{"formula": "PuRbF5", "sg": "No. 15", "xc": "r²SCAN", "Pu local moment [μB]": 3.45}
{"formula": "AlNiHo", "sg": "No. 189", "xc": "r²SCAN", "Ho 5d partial density of states at the Fermi level per eV per Ho atom": 0.84, "Ni 3d partial density of states at the Fermi level per eV per Ni atom": 0.50, "Al 3p partial density of states at the Fermi level per eV per Al atom": 0.66}
{"formula": "Au6LaBa2", "sg": "No. 191", "xc": "r²SCAN", "reflection dip wavelength λ_dip [nm]": 410, "reflectance at the dip [%]": 27}
{"formula": "C11H11N5O4", "sg": "No. 2", "xc": "r²SCAN + SOC", "hole-band spin splitting [meV]": 0.00, "VB spin-splitting coefficient α [eV Å]": 0.00, "SOC-induced conduction-band spin splitting [meV]": 0.00, "spin-splitting coefficient αCB [eV Å]": 0.00}
{"formula": "C10H8N2O3S", "sg": "No. 2", "xc": "r²SCAN+rVV10", "calculated smallest direct gap [eV]": 2.92}
{"formula": "AuIrB", "sg": "No. 70", "xc": "r²SCAN", "DOS at EF with SOC [per eV per atom]": 0.19}
{"formula": "InAgBr4", "sg": "No. 112", "xc": "r²SCAN+rVV10", "single-crystal elastic constant C11 [GPa]": 14.5, "single-crystal elastic constant C12 [GPa]": 10.0, "single-crystal elastic constant C13 [GPa]": 12.0, "single-crystal elastic constant C33 [GPa]": 18.1, "single-crystal elastic constant C44 [GPa]": 4.4, "single-crystal elastic constant C66 [GPa]": 3.3}
{"formula": "Hf4C2SbTe", "sg": "No. 187", "xc": "r²SCAN", "perceptual lightness L*": 75, "CIELAB a* (+ red, − green)": 4, "color parameter b*": 11, "chroma in the CIE L*a*b* colour space": 12}
{"formula": "PdTi6Ge", "sg": "No. 200", "xc": "r²SCAN", "average volume of titanium atoms by Bader partitioning [Å³]": 13.1, "average volume of palladium atoms by Bader partitioning [Å³]": 25.4, "average volume of germanium atoms by Bader partitioning [Å³]": 23.9}
{"formula": "Cs2H3AsSeO8", "sg": "No. 2", "xc": "r²SCAN + SOC", "r2SCAN band gap with spin-orbit coupling [eV]": 4.86}
{"formula": "Rh3MoMg2", "sg": "No. 123", "xc": "r²SCAN", "optical absorption per unit volume of a small spherical particle in water between 400 and 700 nm [μm²/μm³]": 14, "optical absorption per unit volume of a small spherical particle in water between 700 and 1350 nm [μm²/μm³]": 4.0}
{"formula": "VAgSrO4", "sg": "No. 11", "xc": "r²SCAN shifted to the HSE06 gap", "index of refraction at 589 nm along a principal axis tilted 50° from a": 2.02, "refractive index nb at 589 nm": 2.03, "index of refraction at 589 nm for light polarized 26° from the c-axis": 2.09}